Calculated properties

Calculations on a surface As atom (bonded to 3 Ga, and to Si of the adsorbate; 0.4 Å below the adsorbate-free surface's top heavy atom) beside reacted SiH2I2 (split into H2ISi (on As) and I (on Ga)) on bare GaAs(110) (coverage 0.74 per nm²) with HSE06 ΔSCF on r2SCAN+rVV10 geometries (remark: its lab check passed, but had no case like this; its calibration, in a metal, may not carry over; other products may be lower) yield a binding energy E_b of the arsenic 3d5/2 level with respect to the vacuum level of the surface without adsorbates (calibrated to one measured line) of 46.31 eV.